[MACE-MPA-0 (machine-learned potential)] L21 MnPd2In, -0.75% equibiaxial strain in (001) (remark: without LO-TO splitting): highest optical phonon frequency at Γ = 161 cm⁻¹
[MACE-MPA-0 (machine-learned potential)] Ru2Al2Ge (P-3m1, trigonal), at the lattice parameters of Co2Al2Ge (remark: without LO-TO splitting): highest optical phonon frequency at Γ = 476 cm⁻¹
[OFR2] LaO2 (I4/mmm): cell volume per atom = 13 A^3/atom
[optB88-vdW] Sr3In2As4 (C2/m, monoclinic) (remark: doubtful: it includes the strain energy of another functional's geometry): ΔHf = -0.9 eV/atom